Li2Al2SeS3 (C2) | revTPSS (remark: doubtful: it includes the strain energy of another functional's geometry) | formation energy referenced to the I-42d phases of LiAlS2 and LiAlSe2 3.532 meV per atom